First-principles data

a-InGaZnO4 obtained at a quenching rate of 270 K ps⁻¹, O atom (bonded to 2 In and 2 Zn at 1.90 to 2.38 Å), melt-quench model no. 1, without defects by r2SCAN (remark: such values missed their lab check; a learned potential made the glass) -> NQCC C_Q for ¹⁷O 3.26 MHz, asymmetry parameter η of the electric field gradient tensor 0.88
gas-phase reaction As(OtBu)3 + NH3 → As(NH2)(OtBu)2 + tBuOH by PBE0-D3(BJ) -> absolute wavenumber of the transition state's imaginary normal mode 320 cm^-1, internuclear distance of the partially broken N-H bond in the activated complex 1.435 Å, internuclear distance of the partially broken As-O bond in the activated complex 2.161 Å, internuclear distance of the partially formed O-H bond in the activated complex 1.074 Å, internuclear distance of the partially formed As-N bond in the activated complex 2.107 Å